compound, case, method, remark, result
Ni at the coincidence interface of Rh(111) with Ta-terminated WC-type TaN(0001), "one solute atom per 1.00 nm², matched at 16:13 surface cells, rotated by 13.9°, TaN strained by 1.5% and 1.5%", r²SCAN, "not checked against measurements; an idealized interface, with no sites tried inside the TaN", segregation energy at the preferred site with respect to the substitutional position in bulk Rh (negative = exothermic) -0.19 eV
Ag at the Σ7 (321)[-111] symmetric tilt grain boundary in fcc Rh, "substituting on the most open Rh site, one solute atom per 0.81 nm²", r²SCAN, this method missed its lab check, segregation energy relative to a substitutional site in bulk Rh (negative = favorable segregation) -0.22 eV